DFT results

crystal	symmetry	theory	atomic volume [Å^3/atom]
NdScSb	I4/mmm, no. 139	r2SCAN	27.6
Sc<sub>4</sub>Hf<sub>3</sub>O<sub>12</sub>	P-1, no. 2	r2SCAN	11.6
Mg<sub>2</sub>HgS<sub>3</sub>	Fdd2, no. 43	r2SCAN	23.6
Gd<sub>2</sub>NiAs<sub>2</sub>	P6<sub>3</sub>/mmc, no. 194	PBEsol	20.5